Computed values

free-standing (010) slab of polar orthorhombic (Pca21) ZrO₂ with 12 cation layers, polar axis c, bare by r2SCAN+rVV10 (remark: not checked against measurements) -> surface stress f along the 5.08 Å cell axis (f > 0 for tension) -2.07 N/m, surface stress in the in-plane direction orthogonal to the 5.08 Å edge of the surface cell (positive values tensile) 1.19 N/m, shear surface stress along the 5.08 Å cell edge (absolute value) 0.01 N/m